Computed values

crystal & symmetry & system & functional & remark & result \\
\hline
amorphous SiO2 with 4.1 OH per nm² & - & bis(cyclopentadienyl)ruthenium adsorbed on a full inhibitor layer of butylphosphonic acid (bound by BuPO3H2 + OH* → PC4H10O3* + H2O; 3.4 per nm²), less one molecule per cell,, 1.45 nm² cell & transition-state theory on r²SCAN+rVV10 & not checked against measurements; one patch of a glass that a learned potential made; the slab has a lower form; with estimated vibrations & Arrhenius parameter Ea of molecular desorption at 250 °C 0.79 eV; log10 of the prefactor of molecular desorption in s⁻¹ at 250 °C 16.3; log10 of the rate coefficient for molecular desorption in s⁻¹ at 150 °C 6.8; log10 of the rate coefficient for molecular desorption in s⁻¹ at 250 °C 8.7; log10 of the rate coefficient for molecular desorption in s⁻¹ at 350 °C 9.9 \\
wurtzite GaN & P63mc & Ir on Ga's site, net spin 1 μB at charge +1 and 2 μB at charge 0 & DD-r²SCAN & - & configuration coordinate displacement ΔQ for the +1/0 transition 2.54 amu^½ Å; largest atomic displacement between the +1 and 0 charge states 0.15 Å \\